First-principles data

DFT-r2SCAN predicts that orthorhombic CoNiPd4 [Cmmm] has a mean Bader charge on cobalt atoms of 0.54 e, a mean Bader charge on nickel atoms of 0.30 e and a mean Bader charge on palladium atoms of -0.21 e.
r2SCAN+rVV10 predicts that Sr5Bi2Te2S6 [P-3m1] has a convex hull distance ΔE_hull of 9 meV/atom, a cohesive energy of the solid of 4.32 eV per atom, a D_calc of 5.00 g cm⁻³ and a formation enthalpy with spin-orbit coupling of -1.732 eV per atom.